[r²SCAN+D3(BJ)] In4P3As in I212121, S substituting for As, 1 in 4: ΔE_sub = 0.1 eV